First-principles data

## gas-phase dissociation SiEtF3⁺ → SiF3⁺ + C2H5
ωB97M-V//ωB97X-D3(BJ) results
remark: not checked against measurements
ΔE_diss(0 K): 2.44 eV

## gas-phase dissociation GaF3(NHMe2)⁻ (in loosely held pieces) → GaF3⁻ + HNMe2
ωB97M-V//ωB97X-D3(BJ) results
remark: not checked against measurements
ΔE_diss(0 K): 0.37 eV

## gas-phase dissociation LaCl2(SMe)⁻ → LaCl(SMe) + Cl⁻
ωB97M-V//ωB97X-D3(BJ) results
remark: not checked against measurements
ΔE_diss(0 K): 3.08 eV

## gas-phase dissociation MoMeF3⁺ → MoF3 + CH3⁺
ωB97M-V//ωB97X-D3(BJ) results
remark: not checked against measurements
ΔE_diss(0 K): 3.18 eV

## the gas-phase dissociation GeCpCl3⁺ → GeCl3⁺ + Cp
ωB97M-V//ωB97X-D3(BJ) results
remark: not checked against measurements
ΔE_diss(0 K): 2.50 eV

## gas-phase dissociation ZnMe(GeH3)⁺ → ZnMe⁺ + GeH3
ωB97M-V//ωB97X-D3(BJ) results
remark: not checked against measurements
ΔE_diss(0 K): 1.56 eV

## gas-phase dissociation BCl2(acac)⁺ → BCl(acac) + Cl⁺, acac: acetylacetonato
ωB97M-V//ωB97X-D3(BJ) results
remark: not checked against measurements
ΔE_diss(0 K): 7.09 eV

## gas-phase dissociation iPr⁺ → C3H6⁺ + H, parent molecule: isopropyl radical
ωB97M-V//ωB97X-D3(BJ) results
remark: not checked against measurements
ΔE_diss(0 K): 3.74 eV

## BFI⁻(g) → BF(g) + I⁻(g)
ωB97M-V//ωB97X-D3(BJ) results
remark: not checked against measurements
ΔE_diss(0 K): 0.27 eV

## gas-phase dissociation TiF4(PMe3)⁺ (in loosely held pieces) → TiF3(PMe3)⁺ + F
ωB97M-V//ωB97X-D3(BJ) results
remark: not checked against measurements
ΔE_diss(0 K): 3.93 eV

## gas-phase dissociation Hhfac⁺ → hfac⁺ (rearranged) + H, parent molecule: hexafluoroacetylacetone (enol), hfac: the neutral radical of the hexafluoroacetylacetonato ligand
ωB97M-V//ωB97X-D3(BJ) results
remark: not checked against measurements
ΔE_diss(0 K): 3.99 eV

## reaction ScCl₃(PH₃)⁺(g) → ScCl₂(PH₃)(g) + Cl⁺(g)
ωB97M-V//ωB97X-D3(BJ) results
remark: not checked against measurements
ΔE_diss(0 K): 8.11 eV